DFT results

- beta-tetrathiafulvalene (C₆H₄S₄), 1 GPa: HSE06+D3(BJ) min. optical phonon freq. at Γ (imag. as negative) 28.86 cm^-1
- Ba₂IrCuO₆ (space group Fm3̄m, cubic): PET-OMat-S (machine-learned potential) min. optical phonon freq. at Γ (imag. as negative) 69.96 cm^-1
- Sn₃ZnS₄ (space group R3̄m, rhombohedral): PET-MAD-S 1.6 (machine-learned potential) min. optical phonon freq. at Γ (imag. as negative) -82.99 cm^-1
- AuNiS₂ (space group P6₃/mmc, hexagonal): PET-OMat-S (machine-learned potential) min. optical phonon freq. at Γ (imag. as negative) 39.39 cm^-1